Simulation summary

Formula, System, Method, Remark, Result
bare (0001) face of ruthenium, "reaction APTES → C9H22NO3Si* + H* (by C-H scission; APTES = (3-aminopropyl)triethoxysilane), surface cell area 1.01 nm²", RPBE//r2SCAN+rVV10, not checked against measurements, "E(adsorbed products) − E(separated reactants), with the surface annealed 0.43 eV"
amorphous HfO2 with 6.7 OH per nm², "reaction O-H* + Ru(EtCp)2 → O-Ru(EtCp)* + EtCpH (Ru(EtCp)2 = bis(ethylcyclopentadienyl)ruthenium) at a full inhibitor layer of butanethiol (bound by BuSH + OH* → C4H9S* + H2O; 3.3 per nm²), 1.19 nm² cell", rev-vdW-DF2//r2SCAN+rVV10, not checked against measurements; one patch of a glass that a learned potential made; the separated products may be too high, reaction energy from the separated reactants to the separated products 1.10 eV
reaction SiIN(CH3)2* → SiN(CH3)2* + I* on Si-terminated ZrSi2(021) (axes c < a < b), -, optB88-vdW//rev-vdW-DF2, not checked against measurements, energy of reaction with all species adsorbed separately -0.81 eV
a-Al2O3 (7.2 OH/nm²), "reaction O-H* + MoO2Cl2 → O-MoO2Cl* + HCl at a full inhibitor layer of CF3C2H4SH (bound by CF3C2H4SH + OH* → C3H4SF3* + H2O; 2.7 per nm²), surface cell area 1.11 nm²", rev-vdW-DF2//r2SCAN+rVV10, not checked against measurements; one patch of a glass that a learned potential made; the separated products may be too high; the slab has a lower form, reaction energy from the separated reactants to the separated products -0.22 eV
a-SiO2 (4.1 OH/nm²), "reaction O-H* + Ru(PhEt)(Et-chd) → O-Ru(PhEt)(Et-chd·H)* (Ru(PhEt)(Et-chd) = (1-ethyl-1,4-cyclohexadiene)(ethylbenzene)ruthenium), surface cell area 1.45 nm²", rev-vdW-DF2//r2SCAN+rVV10, not checked against measurements; one patch of a glass that a learned potential made; the slab has a lower form, energy change of reaction from isolated reactants to adsorbed products -1.29 eV
CH2CCH2* → CH2CCH* + H* on Al/Ir-terminated IrAl(110), -, RPBE//rev-vdW-DF2, not checked against measurements, energy of reaction with all species adsorbed separately -0.72 eV
Si(001)-(2×1) with all other surface sites capped by H, "reaction SiH3* → SiH* + H2(g) (elimination from an adsorbed fragment; the group's H leaves with one of its own H atoms) at the two atoms of one dimer (Ge-SiH3 and Ge-H), 2.36 nm² supercell", ωB97M-V//r2SCAN+rVV10 with a CCSD(T) cluster correction, not checked against measurements; other bonds change too, "overall reaction energy, products separated 2.06 eV; reaction energy with products still adsorbed 1.99 eV; ΔE_des of the gaseous product 0.08 eV"
elementary step MoHI3* + * → MoI3* + H* on Mo(110), -, rev-vdW-DF2, this method puts whole depositions too far uphill; a bond is so stretched that an adsorbate may be little more than its pieces, energy of reaction with all species adsorbed separately -0.13 eV
reaction Ti(N(CH3)2)2(NH)* → Ti(HN(CH3)2)(N(CH3)2)N* on N/Ti-terminated TiN(100), -, RPBE//rev-vdW-DF2, this method puts whole depositions too far uphill, energy of reaction with all species adsorbed separately 0.68 eV
"hydroxylated monoclinic ZrO2(-111), with 4.5 bridging OH per nm²", "reaction [C4H10O3P]H* + MoCl5 → [C4H10O3P]MoCl4* + HCl at a full inhibitor layer of butylphosphonic acid (bound by BuPO3H2 + OH* → PC4H10O3* + H2O; 4.5 per nm²), less one molecule per cell,, 1.33 nm² cell", HSE06-D3(BJ)//r2SCAN+rVV10, not checked against measurements; a chelated product may be lower; the reference layer relaxed to a lower form; the separated products may be too high, reaction energy from the separated reactants to the separated products -0.19 eV
CCHCHCHC* → CHCHCHC* + C* on N-precovered Rh(111) (4.0 N/nm²), supercell area of 1.01 nm², RPBE//rev-vdW-DF2, "not checked against measurements; the layer rearranges into a higher form than its reference, and a lower one may exist", energy of reaction with all species adsorbed separately 1.25 eV
elementary step COH* + * → CO* + H* on Co(0001), -, RPBE//rev-vdW-DF2, not checked against measurements, energy of reaction with all species adsorbed separately -0.91 eV
2×1 reconstruction of the clean Ge(001) surface, "reaction Bi (adatom) + Ge (top layer) → Bi (top layer) + Ge (adatom) (an adatom's exchange into the top layer), 2.56 nm² supercell", r2SCAN+rVV10, not checked against measurements, ΔE_rxn 0.00 eV
"native cobalt oxide, modelled as wurtzite CoO(0001) with 5.7 bridging OH/nm²", "reaction [C2H3O2]* + MoCl5 → Cl* + [C2H3O2]MoCl4* at a full inhibitor layer of acetic acid (bound by AcOH + OH* → C2H3O2* + H2O; 5.7 per nm²), surface cell area 1.40 nm²", optB88-vdW//r2SCAN+rVV10, not checked against measurements; its electronic state is in doubt; other bonds change too; this method nearly closes the oxide's gap, energy change of reaction from isolated reactants to adsorbed products -0.68 eV
the reaction Al(N(CH3)2)2* + ScI3* → Al(N(CH3)2)2I* + ScI2* on Al/Sc-terminated Al3Sc(111), -, optB88-vdW//rev-vdW-DF2, this method puts whole depositions too far uphill, energy of reaction with all species adsorbed separately 0.78 eV
scission of SiI3CH3* into SiI2CH3* and I* on the (011) face of PtSi terminated by Si (axes b < a < c), -, r2SCAN+rVV10//rev-vdW-DF2, not checked against measurements, energy of reaction with all species adsorbed separately -1.86 eV